chlorine-terminated m-HfO₂(1̄11) with a Cl surface density of 9.2 nm⁻², reaction Hf* + 4 Cl* + PMe3(g) → Hf vacancy + HfCl4(PMe3)(g) at a top Hf atom (originally bonded to 4 O and 3 Cl), 1.31 nm² surface cell | r2SCAN+rVV10 (remark: not checked against measurements; includes the strain of a crowded layer; may include a rearrangement of the surface) | overall reaction energy per removed atom: 0.41 eV
surface-fluorinated monoclinic ZrO₂(1̄11) (F coverage: 18.0 atoms/nm²), reaction Zr* + 4 F* + 2 Zn(C2H5)2(g) → Zr vacancy + ZrF2(C2H5)2(g) + 2 ZnF(C2H5)(g) at a top Zr atom (originally bonded to already come out onto the surface, 6.4 Å from its site, and has 6 F), on a reconstructed surface, cell area 1.33 nm² | r2SCAN+rVV10 (remark: this method missed its lab check on which materials etch; the surface has many rebuilt forms, and lower ones may exist; the surface is metastable, as it has a lower form) | overall reaction energy per removed atom: 4.86 eV
amorphous HfF₄ (a-HfF₄), reaction Hf* + 4 F* + 2 H2(g) → Hf vacancy + HfH2F2(g) + 2 HF(g) at a top Hf atom (originally bonded to 6 F), 1.39 nm² surface cell | rev-vdW-DF2//r2SCAN+rVV10 (remark: r2SCAN+rVV10 missed its lab check on which materials etch; one site of one small amorphous model) | overall reaction energy per removed atom: 6.60 eV
fluorine-passivated α-Al₂O₃(0001) with 10.2 fluorine atoms per nm², reaction Al* + 3 F* + 2 PMe3(g) → Al vacancy + AlF3(PMe3)2(g) at a top Al atom (originally bonded to 3 F and 3 O), on a reconstructed surface, cell area 1.37 nm² | HSE06-D3(BJ)//r2SCAN+rVV10 (remark: not checked against measurements; the starting site has a lower form; the surface has many rebuilt forms, and lower ones may exist) | overall reaction energy per removed atom: 2.24 eV
β-ZrF₄ (1̄11) surface, reaction Zr* + 4 F* + PMe3(g) → Zr vacancy + ZrF4(PMe3)(g) at a top Zr atom (originally bonded to 6 F), 1.80 nm² surface cell | RPBE//r2SCAN+rVV10 (remark: not checked against measurements) | overall reaction energy per removed atom: 0.01 eV
bulk CuCl2 [C2/m], etch reaction CuCl2(s) + 2 HBr(g) → CuBr2(g) + 2 HCl(g) | r2SCAN+rVV10 | overall reaction energy per removed atom: 1.58 eV
MgF2(110), reaction Mg* + 2 F* + SiI4(g) → Mg vacancy + MgFI(g) + SiFI3(g) at a top Mg atom (originally bonded to 5 F), 1.58 nm² cell | HSE06-D3(BJ)//r2SCAN+rVV10 (remark: r2SCAN+rVV10 missed its lab check on which materials etch) | overall reaction energy per removed atom: 5.19 eV
YF₃(s) [Pnma], etch reaction YF3(s) + 3 CH3OH(g) → Y(OCH3)3(g) + 3 HF(g) | rev-vdW-DF2//r2SCAN+rVV10 (remark: only r2SCAN+rVV10 has a lab check's verdict) | overall reaction energy per removed atom: 5.81 eV
amorphous AlF₃ (a-AlF₃), reaction Al* + 3 F* + 3 SiI4(g) → Al vacancy + AlI3(g) + 3 SiFI3(g) at a top Al atom (originally bonded to 5 F), 1.39 nm² surface cell | ωB97M-V//r2SCAN+rVV10 (remark: r2SCAN+rVV10 missed its lab check on which materials etch; one site of one small amorphous model) | overall reaction energy per removed atom: 3.44 eV
bare MgO(100), reaction Mg* + 2 CH3OH(g) → Mg vacancy holding 2 H + Mg(OCH3)2(g) at a top Mg atom (originally bonded to 5 O), 1.41 nm² cell | rev-vdW-DF2//r2SCAN+rVV10 (remark: r2SCAN+rVV10 missed its lab check on which materials etch) | overall reaction energy per removed atom: 2.66 eV
(100) facet of LiF, reaction Li* + F* + CH4(g) → Li vacancy + Li(CH3)(g) + HF(g) at a top Li atom (originally bonded to 5 F), 1.18 nm² surface cell | rev-vdW-DF2//r2SCAN+rVV10 (remark: r2SCAN+rVV10 missed its lab check on which materials etch) | overall reaction energy per removed atom: 6.42 eV
(101̄4) facet of NiCl₂, reaction Ni* + 2 Cl* + DME(g) → Ni vacancy + NiCl2(DME)(g) (DME = 1,2-dimethoxyethane) at a top Ni atom (originally bonded to 5 Cl), 1.44 nm² surface cell | RPBE//r2SCAN+rVV10 (remark: not checked against measurements) | overall reaction energy per removed atom: 1.04 eV
(100) facet of HfF₄, reaction Hf* + 4 F* + 2 Hacac(g) → Hf vacancy + HfF2(acac)2(g) + 2 HF(g) at a top Hf atom (originally bonded to 6 F), 1.52 nm² surface cell | r2SCAN+rVV10 (remark: this method missed its lab check on which materials etch) | overall reaction energy per removed atom: 3.07 eV
amorphous AlOF, reaction Al* + 3 F* + 3 HBr(g) → Al vacancy + AlBr3(g) + 3 HF(g) at a top Al atom (originally bonded to 4 F and 2 O), in a rebuilt form of the surface, 1.39 nm² cell | HSE06-D3(BJ)//r2SCAN+rVV10 (remark: r2SCAN+rVV10 missed its lab check on which materials etch; one site of one small amorphous model) | overall reaction energy per removed atom: 5.66 eV
fluorinated wurtzite ZnO(101̄0) with 11.9 F/nm², reaction Zn* + 2 F* + DME(g) → Zn vacancy + ZnF2(DME)(g) (DME = 1,2-dimethoxyethane) at a top Zn atom (originally bonded to 4 F and 1 O), 1.34 nm² surface cell | HSE06-D3(BJ)//r2SCAN+rVV10 (remark: not checked against measurements; the surface is metastable, as it has a lower form) | overall reaction energy per removed atom: 1.57 eV
In₂O₃(s) [Ia-3], etch reaction 1/2 In2O3(s) + 3 HCl(g) + PMe3(g) → InCl3(PMe3)(g) + 1.5 H2O(g) | r2SCAN+rVV10 (remark: the last uptake includes an O atom's return to its site) | overall reaction energy per removed atom: -1.66 eV
delta-ZnCl₂ (100), reaction Zn* + 2 Cl* + 2 CH3CN(g) → Zn vacancy + ZnCl2(CH3CN)2(g) at a top Zn atom (originally bonded to 4 Cl), 1.82 nm² surface cell | ωB97M-V//r2SCAN+rVV10 (remark: not checked against measurements) | overall reaction energy per removed atom: 1.41 eV
GaF₃(011̄2) slab at its fivefold-coordinated site, reaction Ga* + 3 F* + 3 Si(CH3)3(OCH3)(g) → Ga vacancy + Ga(OCH3)3(g) + 3 SiF(CH3)3(g) at a top Ga atom (originally bonded to 5 F), 2.01 nm² surface cell | HSE06-D3(BJ)//r2SCAN+rVV10 (remark: r2SCAN+rVV10 missed its lab check on which materials etch) | overall reaction energy per removed atom: 3.48 eV
fluorinated β-Ga₂O₃(010) with 11.6×10¹⁴ F/cm², reaction Ga* + 3 F* + 3 SiCl4(g) → Ga vacancy + GaCl3(g) + 3 SiFCl3(g) at a top Ga atom (originally bonded to 3 F and 2 O), 1.37 nm² surface cell | HSE06-D3(BJ)//r2SCAN+rVV10 (remark: r2SCAN+rVV10 missed its lab check on which materials etch; the surface is metastable, as it has a lower form) | overall reaction energy per removed atom: 1.70 eV
LaCl3(10-10), reaction La* + 3 Cl* + pyridine(g) → La vacancy + LaCl3(py)(g) (py = pyridine) at a top La atom (originally bonded to 8 Cl), 1.96 nm² cell | rev-vdW-DF2//r2SCAN+rVV10 (remark: not checked against measurements) | overall reaction energy per removed atom: 3.18 eV
ScF3(100) at its fivefold site, reaction Sc* + 3 F* + 3 HCl(g) → Sc vacancy + ScCl3(g) + 3 HF(g) at a top Sc atom (originally bonded to 5 F), 1.62 nm² cell | RPBE//r2SCAN+rVV10 (remark: r2SCAN+rVV10 missed its lab check on which materials etch; the vacancy's form may be peculiar to r2SCAN+rVV10) | overall reaction energy per removed atom: 5.14 eV
(101̄4) facet of MgCl₂, reaction Mg* + 2 Cl* + 2 CH3OH(g) → Mg vacancy + Mg(OCH3)2(g) + 2 HCl(g) at a top Mg atom (originally bonded to 5 Cl), 1.56 nm² surface cell | rev-vdW-DF2//r2SCAN+rVV10 (remark: r2SCAN+rVV10 missed its lab check on which materials etch) | overall reaction energy per removed atom: 4.69 eV
(0001) facet of LaF₃, reaction La* + 3 F* + Hdmae(g) → La vacancy + LaF2(dmae)(g) + HF(g) (dmae = 2-dimethylaminoethoxide) at a top La atom (originally bonded to 9 F), 1.33 nm² surface cell | r2SCAN+rVV10 (remark: this method missed its lab check on which materials etch) | overall reaction energy per removed atom: 6.30 eV
(111) facet of CaF₂, reaction Ca* + 2 F* + SiBr4(g) → Ca vacancy + CaFBr(g) + SiFBr3(g) at a top Ca atom (originally bonded to 7 F), 1.52 nm² surface cell | r2SCAN+rVV10 (remark: this method missed its lab check on which materials etch) | overall reaction energy per removed atom: 5.62 eV
(101̄4) facet of CoCl₂, reaction Co* + 2 Cl* + 2 CH4(g) → Co vacancy + Co(CH3)2(g) + 2 HCl(g) at a top Co atom (originally bonded to 5 Cl), 1.49 nm² surface cell | RPBE//r2SCAN+rVV10 (remark: r2SCAN+rVV10 missed its lab check on which materials etch) | overall reaction energy per removed atom: 4.70 eV
surface-fluorinated monoclinic ZrO₂(1̄11) (F coverage: 18.0 atoms/nm²), reaction Zr* + 4 F* + Sn(acac)2(g) → Zr vacancy + ZrF3(acac)(g) + SnF(acac)(g) at a top Zr atom (originally bonded to already come out onto the surface, 6.4 Å from its site, and has 6 F), on a reconstructed surface, cell area 1.33 nm² | RPBE//r2SCAN+rVV10 (remark: r2SCAN+rVV10 missed its lab check on which materials etch; the surface has many rebuilt forms, and lower ones may exist; the surface is metastable, as it has a lower form) | overall reaction energy per removed atom: 0.44 eV
CaO(s) [Fm-3m], etch reaction CaO(s) + 2 H(Me2amd)(g) → Ca(Me2amd)2(g) + H2O(g) (Me2amd = N,N'-dimethylacetamidinate) | r2SCAN+rVV10 | overall reaction energy per removed atom: 2.08 eV
β-PbF₂ (111) surface, reaction Pb* + 2 F* + Hacac(g) → Pb vacancy + PbF(acac)(g) + HF(g) at a top Pb atom (originally bonded to 7 F), 1.35 nm² surface cell | HSE06-D3(BJ)//r2SCAN+rVV10 (remark: r2SCAN+rVV10 missed its lab check on which materials etch; the vacancy's form may be peculiar to r2SCAN+rVV10) | overall reaction energy per removed atom: 2.82 eV
(011̄2) facet of InF₃, reaction In* + 3 F* + H(Me2amd)(g) → In vacancy + InF2(Me2amd)(g) + HF(g) (Me2amd = N,N'-dimethylacetamidinate) at a top In atom (originally bonded to 6 F), 1.17 nm² surface cell | r2SCAN+rVV10 (remark: this method missed its lab check on which materials etch) | overall reaction energy per removed atom: 4.31 eV
(110) facet of ZnF₂, reaction Zn* + 2 F* + C2H6(g) → Zn vacancy + ZnF(C2H5)(g) + HF(g) at a top Zn atom (originally bonded to 5 F), 1.65 nm² surface cell | HSE06-D3(BJ)//r2SCAN+rVV10 (remark: r2SCAN+rVV10 missed its lab check on which materials etch) | overall reaction energy per removed atom: 4.24 eV